DFT results

The B–Si complex (B_N–Si_B) in h-boron nitride (S = 1/2 center of roughly Cs symmetry in charge state 0, lattice constants from experiment) was studied in DD-PBE0 on HSE06 geometries, where its total spin population on the B atoms equals 0.66 electrons, its total spin population on the N atoms equals 0.22 electrons and its total spin population on the Si atoms equals 0.12 electrons. The B–Sc complex (B_Mg–Sc_Mg) in MgO (magnesia) [Fm-3m, cubic] (q = +1, S = 1/2, approximate Cs symmetry) was studied in r2SCAN on HSE06 geometries, where its total spin population on the B atoms equals 0.66 electrons, its total spin population on the Mg atoms equals 0.05 electrons, its total spin population on the O atoms equals 0.29 electrons and its total spin population on the Sc atoms equals 0.00 electrons.